First-principles data

According to ωB97M-V//r2SCAN+rVV10, the reaction SiMe2(nOct)(NMe2) → SiMe2(nOct)* + NMe2* (SiMe2(nOct)(NMe2) = (dimethylamino)dimethyl(octyl)silane) on amorphous HfO2 with 6.7 OH per nm² (2.39 nm² cell) (remark: not checked against measurements; one patch of a glass that a learned potential made; other bonds change too) has a reaction energy (from the separated reactants to the adsorbed products) of -1.22 eV.
At the transition-state theory on r2SCAN+rVV10 level, bis(ethylcyclopentadienyl)ruthenium adsorbed on a full inhibitor layer of acetone (bound by acetone → C3H5O* + ½ H2; 3.4 per nm²), less one molecule per cell, on pristine (100) surface of TiN (surface cell area 1.78 nm²) (remark: not checked against measurements; with estimated vibrations) shows a Arrhenius activation energy of molecular desorption (250 °C) of 1.07 eV, a log10 of the prefactor of molecular desorption in s⁻¹ (250 °C) of 18.2, a log10 of the rate constant of molecular desorption in s⁻¹ (150 °C) of 5.5, a log10 of the rate constant of molecular desorption in s⁻¹ (250 °C) of 8.0 and a log10 of the rate constant of molecular desorption in s⁻¹ (350 °C) of 9.6.